Calculated properties

| crystal | space group | case | functional | result |
|---|---|---|---|---|
| K2LiSb | Cmcm | - | DFT-HSE06 | theoretical largest energy gap near the Fermi level 1.368 eV; theoretical energy of the lowest unoccupied state relative to the highest occupied state 1.368 eV |
| Nb3S4 | P6_3/m | point defect P_S (6-fold site), 1 in every 16 substituted | BEEF-vdW | average DOS within approximately ±0.4 eV of the Fermi level 0.430 states/eV per atom |